First-principles data

amorphous In-Ga-O with In:Ga = 1:2, Ga atom (bonded to 4 O at 1.82 to 1.91 Å), pristine structure from quench run 7 by LAK on r²SCAN geometries (remark: such values missed their lab check; a learned potential made the glass) -> NQCC C_Q for Ga-71 -23.2 MHz
hexagonal La2O3 in #164, germanium-yttrium pair (GeLa–YLa), spin-1/2 center with charge 0, near-Cs symmetry by DFT-HSE06 (remark: this charge is never the stable one) -> sum of Ge atomic spin populations 0.44 electrons, sum of La atomic spin populations 0.05 electrons, sum of O atomic spin populations 0.50 electrons, sum of Y atomic spin populations 0.00 electrons
Ni2Al3 in P-3m1, Sc on Al's site, the lowest of the inequivalent sites, rich limits set by the pure elements or spontaneous vacancies, ignoring other compounds by optB86b-vdW on r²SCAN geometries (remark: not checked against measurements) -> solution energy of Sc under Ni-rich conditions, relative to bulk Sc -0.41 eV, solution energy of Sc under Al-rich conditions, relative to bulk Sc 0.62 eV
GaP, cadmium-magnesium pair (CdGa–MgGa), charge -1, spin 1/2, about Cs symmetry, nucleus: Mg with 4 P at 2.45 to 2.49 Å, part of the defect, 2.49 Å from the atom with the most spin by DD-PBE0 on HSE06 geometries (remark: the isotropic part lacks core polarization) -> isotropic hyperfine constant a(²⁵Mg) 1.87 MHz, axial component b of the ²⁵Mg hyperfine tensor (A∥ = A_iso + 2b) -0.80 MHz
C in Fd-3m, Si on C's site next to a vacancy of C, charge 0, spin 1, about D3d symmetry, nucleus: C with 4 C at 1.52 to 1.55 Å, 1.52 Å from the atom with the most spin, mean of 12 alike by DFT-HSE06 -> isotropic HFCC for ¹³C -2.64 MHz, b(¹³C) (where A∥ = a + 2b) 1.02 MHz, atomic spin population (Voronoi partitioning) 0.009 electrons, spin-up minus spin-down s occupation in the atom's PAW sphere -0.001 electrons, p-projected spin magnetization within the atom's PAW sphere 0.006 electrons
TiN(111)/o-Hf0.5Zr0.5O2/TiN(111) capacitor with 5.6 excess O atoms/nm², N atom (bonded to 6 Ti at 2.06 to 2.16 Å; 3.0 Å from the defect's centre; 1.1 Å into the electrode from the electrode's outer plane that the polarization points towards) at Cl on O's site (1.5 Å into the orthorhombic Hf0.5Zr0.5O2 from the electrode's outer plane that the polarization points towards) in a stack by r²SCAN ΔSCF (remark: atoms' shifts narrowly missed their lab check; one small model of the interface; the oxide has a head-to-head domain wall) -> N 1s core-level shift relative to the same atom in the defect-free structure -0.09 eV
Mo2N in #141, free-standing 1.19 nm thick (001) film, 18-layer slab by RPBE on rescaled r²SCAN geometries -> electronic density of states at the Fermi energy, N(EF) 0.632 states/(eV atom)
o-HfO2 in #29, oxygen-oxygen pair (O_i–O_i), charge +1, spin 1/2, about C1 symmetry, nucleus: O with 1 O at 1.43 Å and 2 Hf at 2.07 to 2.11 Å, part of the defect, 2.54 Å from the atom with the most spin by DFT-HSE06 (remark: this charge is never the stable one; the electron may be partly the host's own) -> oxygen-17 hyperfine interaction tensor eigenvalue closest to zero 3.56 MHz, ¹⁷O HFC principal value Aii (second largest in magnitude) 4.05 MHz, ¹⁷O principal hyperfine coupling constant (largest in magnitude) -8.25 MHz, core-polarisation term of the isotropic ¹⁷O HFCC 2.88 MHz
Zr in place of one Si atom 0.4 Å below the Sc-terminated ScSi(010) surface, axes c < a < b by rev-vdW-DF2 (remark: this method missed its lab check on pure metals; not fully relaxed; reference state: run without spin, though it may be magnetic) -> energy of segregation from the corresponding site 5.4 Å deep to this site (negative if favorable) -0.73 eV
bare TiN(100), surface Ti atom (bonded to 5 N, and to C of the adsorbate; 0.1 Å above the adsorbate-free surface's top heavy atom) beside the adsorbed product of the step ZnEt2 → ZnEt* + Et*, coverage 0.86 per nm² by RPBE ΔSCF on r²SCAN+rVV10 geometries (remark: its lab check passed, but had no case like this; its calibration, in a metal, may not carry over; the product may have lower forms) -> BE(Ti 2p3/2) relative to the Fermi edge with single-line experimental calibration 455.02 eV
the reaction Si3H8* + F* → SiH3SiH2SiH2* + HF* on Mo/Si-terminated tetragonal MoSi2(110) by harmonic transition-state theory on RPBE//rev-vdW-DF2 (remark: a bond is so stretched that an adsorbate may be little more than its pieces) -> log10 of the backward rate constant in site⁻¹ s⁻¹ at 300 °C and unit coverages 8.7
aqueous cleavage of the Si-P bond of SiH2(OH)-PH2 (a cluster model of phosphorus-doped silicon) by OH⁻ with N(CH3)4⁺, explicit solvation by 3 extra waters, 1 molar etchant in preassociated form, associative channel by ωB97M-V/C-PCM//B3LYP-D4 (remark: this method missed its lab check) -> G_rel of the reactant complex (RC) at 25 °C, with the infinitely separated reactants set to zero -27.2 kJ/mol, Gibbs free energy difference ΔG at 25 °C of transition state 1 (Si-O formation accompanied by H transfer) with respect to the sum of the isolated reactants 24.2 kJ/mol, ΔG for forming the first intermediate, an adduct, from the separate reactants at 25 °C -17.5 kJ/mol, G(INT2) − G(separated reactants) at 25 °C (bond broken, new group on the center) -42.4 kJ/mol, ΔG(TS3, H transfer) vs. separated reactants at 25 °C -35.4 kJ/mol, ΔG of the product complex vs. separated reactants (25 °C) -92.4 kJ/mol
the reaction SiH3CH3* → CH3* + SiH3* on Si-terminated NiSi2(111) precovered with 1.7 PF3 per nm², 1.15 nm² cell by harmonic transition-state theory on RPBE//rev-vdW-DF2 (remark: an adsorbed state may be short-lived) -> log10 of the backward rate constant in site⁻¹ s⁻¹ at 300 °C and unit coverages -11.6
aqueous conversion of [Mn(C6H5O7)(OH)(H2O)4]²⁻ (distorted octahedral, sextet, ligand bound by 1 carboxyl O, protonated at alcohol O) to [Mn(C6H5O7)(OH)]²⁻ (tetrahedral, sextet, ligand bound by 1 alcohol OH and 2 carboxyl O, protonated at coordinated alcohol O), balanced by liquid water; ligand, in any protonation state: citrate by LC-ωPBE-D3(BJ)/SMD//B3LYP-D4 with no outer waters (remark: not checked against measurements) -> standard ΔG at 25 °C -53.1 kJ/mol
Mg4 cluster adsorbed on clean AlN(10-10), putative global minimum, unreacted with the surface by r²SCAN+rVV10 (remark: this method missed its lab check; a much lower form may have been missed; the flat form isn't level) -> energy gain per atom on clustering of isolated adatoms (positive if clustering is favourable) 0.22 eV, E_(N−1) + E1 − EN (adsorbed clusters and isolated adatom) 0.70 eV, energy per atom relative to the bulk metal 0.06 eV, Eb = (E_slab + n E_atom − E_cluster/slab)/n 1.75 eV, fragmentation energy, N → 2 + 2 atoms, both fragments adsorbed 0.49 eV
ordered Hf0.5Zr0.5O2 in #7, tungsten-yttrium pair (WHf–YZr), polar orthorhombic phase, Hf and Zr in alternate (001) planes, charge -1, spin 1, about C1 symmetry, nucleus: W with 7 O at 1.96 to 2.28 Å, part of the defect and with the most spin by PBEsol on HSE06 geometries (remark: transition-metal guests' couplings missed their lab check; much of the isotropic part may be the PAW potential's error; the PAW potential made test molecules' isotropic parts too large; the orbital term is left out, and may be large; the isotropic part lacks core polarization) -> isotropic component of the ¹⁸³W hyperfine interaction -108 MHz
Ir(111)-(2×2) with 0.25 ML of O in fcc sites, C atom (bonded to 3 H and Si; C-Si 1.91 Å) of intact adsorbed SiMe3(NHSiMe3), θ = 0.98 nm⁻² by r²SCAN ΔSCF on r²SCAN+rVV10 geometries (remark: not checked against measurements) -> core-level C 1s binding-energy shift (relative to C bonded to 3 H and Si in gaseous SiMe3(NHSiMe3), 1.87 Å from its heavy neighbour, after adding the adsorbate-free surface's work function) -0.82 eV, initial-state part of the C 1s shift (relative to C bonded to 3 H and Si in gaseous SiMe3(NHSiMe3), 1.87 Å from its heavy neighbour, after adding the adsorbate-free surface's work function) 1.85 eV, final-state (screening) part of the C 1s shift (relative to C bonded to 3 H and Si in gaseous SiMe3(NHSiMe3), 1.87 Å from its heavy neighbour, after adding the adsorbate-free surface's work function) -2.67 eV
bare GaAs(110), C atom (bonded to 3 H and Al; one of 2 alike) of intact adsorbed AlMe3, coverage 0.74 per nm² by PBEsol ΔSCF on r²SCAN+rVV10 geometries (remark: not checked against measurements) -> C 1s binding energy shift relative to C bonded to 3 H and Al in gas-phase trimethylaluminum -1.04 eV
V_O+NH defect near the interface of an Al2O3 layer on Si(001), 0.2 Å into amorphous Al2O3 from interface 1, the upper Si(001) face against Al2O3 by DFT-HSE06 (remark: one site in one model; shallow levels aren't counted) -> charge state stable for all Fermi levels in the Si band gap 0.00 e
bare tetragonal SrTiO3(001), SrO-ended, ordered monolayer of the alcohol C12H26O (R-OH → RO* + H*, R = dodecyl, H* on a surface anion), grafting density 3.3 molecules/nm², 1 per simulation cell by rev-vdW-DF2 (remark: this kind of calculation missed its lab check) -> coating thickness t (highest atom of the surface before coating to highest atom of the monolayer, H ignored) 10.5 Å
GaN in #186, F on N's site at the threading mixed (a+c) dislocation, b = 1/3⟨11-23⟩, line direction [0001], slip plane (1-100), lowest-energy core found, one defect every 10.4 Å along the line by HSE06 on r²SCAN geometries (remark: the same calculation in r2SCAN missed its lab check in Si; may not be converged with the cell's size; the clean core glided as it trapped holes) -> binding energy to the dislocation (positive = attractive) at a Fermi level 1 eV above the VBM 2.62 eV, binding energy to the dislocation (positive = attractive) at a Fermi level 2.79 eV above the VBM 4.60 eV
individual zinc atom on a bare (0001)-oriented alpha-Al2O3 substrate by DFT-PBEsol (remark: the same calculation in r2SCAN+rVV10 missed its lab check on metal adatoms) -> atomic adsorption energy with respect to the isolated atom (negative means binding) -0.315 eV
clean Ru(0001), band of the antisymmetric C-H stretch of CH3 bonded to N (2 modes per cell) at the reacting site after the step NMe2* → NMe* + CH3* (earlier: NMe2 is adsorbed alone), computational cell 1.0 nm² in area by r²SCAN+rVV10 (remark: such values missed their lab check in r2SCAN+rVV10; the product may have lower forms) -> harmonic frequency ω of the band's lowest-frequency mode 3056 cm-1, maximum harmonic wavenumber among the band's modes 3067 cm-1
cubic In2O3, vacancy-fluorine pair (v_In–F_i), In site with O coordination number 6 and average bond distance 2.19 Å, supercell moment 2 μB for charge 0, 1 μB for charge -1 by HISS (remark: the same atoms are lower as another defect; one charge is never the lowest (negative U); such values missed their lab check) -> reorganization energy in charge state 0, from the optimized geometry of charge state -1 1.65 eV, S (q = 0, from the q = -1 geometry) 53, 1D effective phonon energy ħΩ, charge 0, 0/-1 CCD 29 meV, 1D effective phonon energy ħΩ, charge -1, 0/-1 CCD 34 meV
Ge, phosphorus–vacancy pair (PGe–VGe), μ_tot(q = -2) = 1 μB, μ_tot(q = -3) = 0 μB by DD-r²SCAN (remark: less sure for a partly filled level; such barriers missed their lab check, and real ones can be far lower) -> classical electron capture barrier at charge -2 from the configuration coordinate diagram 0.02 eV, Marcus electron-capture barrier, q = -2 0.02 eV, Marcus-theory energy barrier to hole capture, initial charge -3 1.42 eV
wurtzite GaN alloyed with Li and Hf at 2.08% and 4.17% of the cation sites, respectively, unstressed, one Ga45Hf2LiN48 SQS, +P to −P along the lowest unconstrained path located, 48 f.u. switched by DFT (LDA) (remark: not checked against measurements) -> ferroelectric switching barrier 111.3 meV per formula unit
monoclinic ZrO2 in P21/c, Ta on Zr's site next to a vacancy of Zr, charge -3, atom: Ta with 7 O at 1.84 to 2.35 Å, part of the defect by HSE06 ΔSCF on r²SCAN geometries (remark: such values missed their lab check, which had only other elements; the frozen core may make Ta's shifts 10 to 20% too large) -> Ta 4f binding energy minus that of tantalum substituting for zirconium in charge state +1 -1.12 eV
clean p(2×2)-reconstructed Si0.5Ge0.5(100) surface with asymmetric dimers, Ti atom (in Cl3Ti; bonded to 3 Cl, and to 2 Ge and 2 Si of the surface) of reacted TiCl4 (split into Cl3Ti (on Ge and Si) and Cl (on Si)), θ = 0.82 nm⁻² by r²SCAN on r²SCAN+rVV10 geometries (remark: one random arrangement of the alloy; other products may be lower; less sure, as electrons probably drifted into a level that the hole pulls down) -> Q_Bader of Ti (final state, incl. core-hole charge) 1.30 e, increase in the adsorbate's Bader electron population with the core hole (an overestimate of the charge transfer) 1.04
Al2SbAs in P-4m2, Pb on Al's site, an ordered alloy, in the growth that favours it most, with chemical potentials relative to the elements of -0.07 eV for Pb and -0.48 eV for Al by r²SCAN+rVV10 with HSE06 band edges (remark: not checked against measurements) -> defect formation energy of the +1 charge state for EF at the valence band edge 0.36 eV, defect formation energy of the 0 charge state for EF at the valence band edge 1.37 eV, defect formation energy of the -1 charge state for EF at the valence band edge 2.72 eV, E_form (EF at midgap) 1.02 eV
BN in F-43m, Be on B's site next to a vacancy of N, charge 0, atom: Be with 3 N at 1.63 Å, part of the defect by PBEsol ΔSCF on r²SCAN geometries (remark: such values missed their lab check, which had only other elements) -> Be 1s binding energy minus that of beryllium substituting for boron in charge state -1 1.39 eV
amorphous SiO2 with a free OH coverage of 1.4 per nm², ligand transfer O* + SOF2 → O-SOF* + F*, which hands F to a top Si atom (originally bonded to 4 O), periodic surface cell, 1.45 nm² in area by r²SCAN+rVV10 (remark: one patch of a glass that a learned potential made; the site is in a strained three-membered ring; the surface is metastable, as it has a lower form) -> ZPE correction to the activation energy from the adsorbed state 0.00 eV, ZPVE correction to the saddle-point energy relative to isolated reactants 0.03 eV, ΔZPE_ads (before reaction) 0.03 eV, zero-point energy correction to the reaction energy, from separated reactants to product 0.05 eV
VN in #187, magnesium substituting for vanadium (Mg_V), element-rich limits at μi = μi(pure element) or where a vacancy formation energy reaches zero, other compounds neglected by optB86b-vdW on r²SCAN geometries (remark: not checked against measurements; a structure wasn't relaxed in its final electronic state) -> solution energy of Mg under V-rich conditions, relative to bulk Mg 3.16 eV, solution energy of Mg under N-rich conditions, relative to bulk Mg 0.42 eV